Ca2LaInS4 (P2/m) by DFT (PBEsol) => elastic Debye temperature θ_D 290.4 K
Ru₂Rh₂NiAl₅, (110)-oriented slab, about 8 Å thick, with platinum in place of the outermost ruthenium by HSE06 hybrid DFT (remark: doubtful) => density of states within about 0.2 eV of the Fermi energy 0.269 states/eV per atom
KNaNb2O6 (P4/mmm) by HSE06 hybrid DFT => crystallographic density D_x 4.615 g/cm^3, mean NN distance 2.140 angstrom, average distance between K and its 12 nearest neighbours 2.805 angstrom, average distance between Na and its 12 nearest neighbours 2.788 angstrom; vs experiment: K0.5Na0.5NbO3 (alloy, Amm2): density 4.46 g/cm³ (hot-pressed, dense ceramic)
Hf₄TiC₂N₃ (Immm) by r2SCAN meta-GGA => atomic volume 11.6 Å3/atom
Cs2TcBr4I2 (I4/mmm), (100) surface, 7.8 Å film by DFT (PBEsol) => density of states within about 0.2 eV of the Fermi energy 1.409 states/eV per atom
Nb₄Mo₃WB₄ (Cm) by TM => calculated band gap E_g 0.00 eV
Pb₃SSe₂ (C2/c) by SevenNet-l3i5 (machine-learned potential) => G_H 22.09 GPa, Young's modulus (Voigt–Reuss–Hill average) 57.39 GPa, ν_VRH 0.299, speed of sound (longitudinal, polycrystalline) 3.157 km/s, polycrystalline shear wave velocity 1.691 km/s, elastic Debye temperature θ_D 182.8 K
TaNi9Zn2 (P4/mmm), Ga substituting for Zn, 1 in 8 by r2SCAN meta-GGA (remark: doubtful: it includes the strain energy of another functional's geometry) => energy of substitution -0.72 eV
HfW₂RuO₈ (Cmm2), (010)-oriented surface, 3.4 Å thick film by HSE06 hybrid DFT => E_vac − E_CBM 6.22 eV
ordered SnS₀.₄Se₁.₆ (C2/m), free-standing 2D crystal, 2 monolayers by rev-vdW-DF2 => calculated E_g^dir 0.643 eV
Zr2Ni2GeSb (I-42d), (110) surface, 8.4 Å film by r2SCAN meta-GGA => mean NN distance 2.498 angstrom, extent of the slab's atomic coordinates along the surface normal 6.877 angstrom, minimum distance between any two atoms 2.417 angstrom
MoNi₅ (F4̄3m), Re substitutional on Mo (ReMo), 1 out of 4 by vdW-DF3-opt1 => energy of substitution 0.82 eV
SrPb₄SeS₄ (Imm2) by HSE06 hybrid DFT => atomic volume 27.3 Å3/atom
MgCo₂B₂ (I4/mmm), In substitutional on Mg (InMg), 1 out of 5 by HSE06 hybrid DFT => density of states within about 0.4 eV of the Fermi energy 0.128 states/eV per atom
Mg₂B (C2/m), S substitutional on B (SB), 1 out of 18 by r2SCAN meta-GGA => density of states within about 0.4 eV of the Fermi energy 0.278 states/eV per atom
KPbP (P6₃mc), C substitutional on P (CP), 25% C doping by r2SCAN meta-GGA => unit-cell parameter a 4.077 angstrom, cell length c 12.37 angstrom, average distance from the dopant site to its 3 nearest neighbors 2.489 angstrom, volume change per atom -5.506 %
Li3MnO4 (Pmn21) by HSE06 hybrid DFT => unit-cell parameter a 6.251 angstrom, unit-cell parameter b 5.376 angstrom, cell length c 4.934 angstrom
La₂NiRuO₆ (P2₁/c) by r2SCAN meta-GGA => minimum distance between any two atoms 1.962 angstrom
Zr₂TiN₂ (C2/m), neutral Zr vacancy (VZr) (4-fold site), 30 atoms/cell by r2SCAN meta-GGA => density of states within about 0.4 eV of the Fermi energy 0.435 states/eV per atom
Ca₃Zn₂Ga (P4/mmm), (110)-oriented surface, 5.1 Å thick film by DFT (PBEsol) (remark: doubtful) => density of states within about 0.2 eV of the Fermi energy 0.756 states/eV per atom
Y₈CSe₃S₄ (R3̄m), neutral S antisite on the Se site (SSe), 32-site supercell, all Δμ = 0 relative to the elemental phases by HSE06 hybrid DFT (remark: doubtful: it includes the strain energy of another functional's geometry) => formation enthalpy -0.45 eV
In5Sn3 (P4/mmm), neutral In vacancy (site 1 of 3), 32-atom cell, Sn-rich by r2SCAN meta-GGA => formation enthalpy 0.32 eV
BaMg₄GeSi₂ (P4/mmm) by DFT (PBEsol) => density of states within about 0.4 eV of the Fermi energy 0.186 states/eV per atom
Ta₃Nb₄Rh (P4/mmm), (110)-oriented surface, 11.5 Å thick film by r2SCAN+SOC (remark: doubtful: it includes the strain energy of another functional's geometry) => surface energy σ 2.44 J m-2
Ti₄Ni₂P₃ (Amm2) by HSE06 hybrid DFT => density of states within about 0.2 eV of the Fermi energy 0.360 states/eV per atom
Rh, (001)-oriented surface, 13.2 Å thick film by DFT-LDA => calculated band gap E_g 0.00 eV; vs experiment: bulk Rh (Fm-3m): band gap 0 eV (a metal, no gap)
Cu₅AlP (P4/mmm), neutral H interstitial (Hᵢ), 28 atoms/cell by r2SCAN meta-GGA => maximum host-atom displacement 0.093 angstrom
ScBi₂AlO₆ (P2₁/c) by HISS => calculated E_g^dir 4.368 eV
Cu3Au-type Ni₃Sn by r2SCAN meta-GGA => density of states within about 0.4 eV of the Fermi energy 0.781 states/eV per atom
Ti2Ta (P21/m), Ag substituting for Ti (site 1 of 8), 1 in 32 by r2SCAN+SOC => density of states within about 0.4 eV of the Fermi energy 1.355 states/eV per atom
Cr₂O₃ (Immm), (010)-oriented surface, 7.7 Å thick film by r2SCAN meta-GGA (remark: not the ground state) => E_vac − E_CBM 3.54 eV; vs experiment: Cr2O3 (R-3c): electron affinity 3.93 eV
TaOI2 (C2/m), sheet, 1 layer by PET-MAD-S 1.6+D3(BJ) (machine-learned potential) => cleavage energy 0.29 J m-2